When Ac2ReO5 (space group I4/m) is calculated with r2SCAN, the m* of holes parallel to the (001) plane is 13 m0 and the hole effective mass along the c axis is 1.8 m0.
We ran r2SCAN+rVV10 on tetragonal cesium potassium magnesium bromide (Cs2KMg2Br7) (space group I4/mmm) and found that its m* of holes parallel to the (001) plane is 3.4 m0.
We ran r2SCAN+rVV10 on monoclinic Ba2HgO2At2 (space group C2/m) and found that its hole effective mass along the b axis is 0.68 m0, its effective mass of holes at an angle of 8° to [10−1] is 0.98 m0 and its effective mass of holes at an angle of 15° to [101] is 2.1 m0.
We ran r2SCAN+U on monoclinic lithium nickel tantalum oxide (Li4NiTaO6) (space group C2) and found that its hole effective mass along the b axis is 1.8 m0, its hole effective mass at 18° from the normal to the ab plane is 2.3 m0 and its valence-band hole effective mass at an angle of 18° to a is 18 m0.
When trigonal lithium silver tin chloride (LiAgSnCl6) (space group P-31c) is calculated with r2SCAN, the m* of holes parallel to the (001) plane is 1.6 m0 and the hole effective mass along the c axis is 1.1 m0.
We ran r2SCAN on triclinic Ag4SF (space group P-1) and found that its hole effective mass at 11° from the normal to the ab plane is 0.48 m0, its effective mass of holes at an angle of 7° to [110] is 0.57 m0 and its effective mass of holes at an angle of 11° to [1−10] is 1.5 m0.
We ran r2SCAN on monoclinic rubidium holmium erbium oxide (Rb3Ho2ErO6) (space group C2/m) and found that its hole mass along the a-axis is 1.9 m0, its hole effective mass along the b axis is 1.9 m0 and its mh* (⊥ ab plane) is 3.5 m0.
We ran r2SCAN on Ca2ScGaS5 (space group Cmc21) and found that its hole effective mass along the c axis is 1.1 m0, its hole effective mass along the b axis is 1.3 m0 and its hole mass along the a-axis is 1.4 m0.
When monoclinic C15H20N4 (space group C2/m) is calculated with r2SCAN+rVV10, the effective mass of holes at 2° to the bc-plane normal is 3.0 m0, the valence-band hole effective mass at an angle of 2° to c is 18 m0 and the hole effective mass along the b axis is 27 m0.
When orthorhombic barium cobalt oxide (BaCoO3) (space group Cmcm) is calculated with r2SCAN+U, the hole effective mass along the c axis is 5.6 m0, the hole effective mass along the b axis is 10 m0 and the hole mass along the a-axis is 31 m0.
We ran r2SCAN on AgO (space group P21/c) and found that its hole effective mass along the b axis is 1.0 m0, its effective mass of holes at 29° to the bc-plane normal is 1.1 m0 and its valence-band hole effective mass at an angle of 29° to c is 2.7 m0.
When orthorhombic gallium chromium sulfide (GaCrS3) (space group Pnma) is calculated with r2SCAN, the hole effective mass along the b axis is 0.98 m0, the hole mass along the a-axis is 5.4 m0 and the hole effective mass along the c axis is 19 m0.
We ran r2SCAN on orthorhombic Bi3BO6 (space group Pnma) and found that its hole effective mass along the b axis is 0.99 m0, its hole mass along the a-axis is 2.2 m0 and its hole effective mass along the c axis is 3.3 m0.
When CsMgRhCl6 (space group P312) is calculated with r2SCAN+rVV10, the m* of holes parallel to the (001) plane is 11 m0 and the hole effective mass along the c axis is 20 m0.
When RbH3As4O12 (space group P1) is calculated with r2SCAN, the valence-band hole effective mass at an angle of 4° to a is 7.6 m0 and the hole effective mass mh* at 16° from [010] is 42 m0.
When monoclinic Sr5Si2N6 (space group C2/m) is calculated with r2SCAN, the hole effective mass along the b axis is 1.6 m0, the effective mass of holes at an angle of 28° to [101] is 1.8 m0 and the effective mass of holes at an angle of 7° to [10−1] is 4.7 m0.
We ran r2SCAN on monoclinic CaSn3(P2O7)2 (space group P21/c) and found that its valence-band hole effective mass at an angle of 3° to a is 1.4 m0, its hole effective mass along the b axis is 1.7 m0 and its hole effective mass at 3° from the normal to the ab plane is 18 m0.
When monoclinic silver cadmium ruthenium oxide (Ag3Cd2RuO6) (space group C2/m) is calculated with r2SCAN, the hole effective mass along the b axis is 2.0 m0, the effective mass of holes at an angle of 18° to [10−1] is 2.3 m0 and the effective mass of holes at an angle of 10° to [101] is 2.6 m0.
We ran r2SCAN+rVV10 on monoclinic rubidium gold hydride (Rb5AuH4) (space group C2/m) and found that its hole effective mass along the b axis is 0.80 m0, its effective mass of holes at 14° to the bc-plane normal is 1.1 m0 and its valence-band hole effective mass at an angle of 14° to c is 1.5 m0.
We ran r2SCAN+rVV10 on RbLiPb2Br6 (space group R3) and found that its m* of holes parallel to the (001) plane is 0.72 m0 and its hole effective mass along the c axis is 0.64 m0.
When orthorhombic yttrium tin selenide (Y2SnSe4) (space group Cmcm) is calculated with r2SCAN+rVV10, the hole effective mass along the b axis is 0.47 m0, the hole mass along the a-axis is 0.55 m0 and the hole effective mass along the c axis is 1.8 m0.
When Y2Zr2O7 (space group P21) is calculated with r2SCAN, the effective mass of holes at 3° to the bc-plane normal is 21 m0, the hole effective mass along the b axis is 23 m0 and the valence-band hole effective mass at an angle of 3° to c is 44 m0.
When monoclinic Na2WTe4O12 (space group C2/c) is calculated with r2SCAN, the hole effective mass at 4° from the normal to the ab plane is 1.5 m0, the valence-band hole effective mass at an angle of 4° to a is 6.2 m0 and the hole effective mass along the b axis is 6.7 m0.
When BaNb2O6 (space group Pmma) is calculated with r2SCAN, the hole effective mass along the b axis is 1.2 m0 and the hole effective mass along the c axis is 11 m0.